First-principles data

Compound, Symmetry, System, Functional, Remark, Result
SiCl2N(C(CH3)(NCH3))(CH3)* → SiClN(C(CH3)(NCH3))(CH3)* + Cl* on the Ni/Si-terminated NiSi(111) surface, -, -, RPBE//rev-vdW-DF2, not checked against measurements, ΔE_r (each adsorbed species calculated separately) -0.37 eV
gas-phase unimolecular decomposition of the VCl2 cation to VCl + Cl⁺, -, -, ωB97M-V//ωB97X-D3(BJ), not checked against measurements, E_diss at 0 K 8.58 eV
oxidative addition step Rh(acac)(CO) (g) + SiH2Cl2 (g) → Rh(SiH2Cl)(acac)Cl(CO) (g), -, acac: acetylacetonate, transition-state theory with Eckart tunneling on ωB97M-V//ωB97X-D3(BJ), "this method missed its lab check on rates; in ωB97M-V at 300 °C it's limited by collisions, so only an upper bound; overstated, as the saddle lies below the reactants; may be far slower at low pressure", log10(k_∞/k_coll) at 100 °C 0.0; log10(k_∞/k_coll) at 200 °C 0.0; log10(k_∞/k_coll) at 300 °C 0.0; log10(k_∞/k_coll) at 400 °C -0.3
ordered Ga0.125Al0.875N, Cm, "point defect C_i, an ordered alloy", r2SCAN, -, "net atomic charge of C from Bader analysis, defect charge state +4 1.13 e; net atomic charge of C from Bader analysis, defect charge state +2 0.59 e; net atomic charge of C from Bader analysis, defect charge state +1 0.03 e; net atomic charge of C from Bader analysis, defect charge state -1 -0.91 e; net atomic charge of C from Bader analysis, defect charge state -2 -1.73 e"
gaseous RuI(CO)2⁺, -, "singlet, cation of: dicarbonyliodoruthenium", PBE0-D3(BJ)//ωB97X-D3(BJ), -, ΔE_elec(triplet − singlet) 0.35 eV
glassy SiO_x at x = 1.75 (Si40O70 structural model), -, "reaction Si-O + HF → Si-F + H-O of one molecule with one Si-O bond, at one 1.65 Å bond picked for a low transition state, with the attacked Si bonded to 3 O and 1 Si, and the leaving O to 2 Si at an angle of 135° to the bond", r²SCAN on r²SCAN+rVV10 geometries, not checked against measurements; the glass is a bond-switching model, energy of the pre-reaction complex relative to the gas-phase molecule and the bare glass -0.38 eV
"GaN with dual cation substitution by Ca (8.33%) and Ti (8.33%) in the layered-hexagonal (h-BN-type) phase, layers held planar", -, "stress-free, one quasi-random Ga40Ca4Ti4N48 cell", LDA, not checked against measurements, total energy relative to the wurtzite structure 333.7 meV per formula unit
single Rh atom adsorbed on Rh(111) with 6.0 preadsorbed N atoms per nm², -, 1.01 nm² cell, rev-vdW-DF2, the layer has a lower arrangement that the search missed, shortest Rh(adsorbate)–Rh(surface) bond length 2.60 Å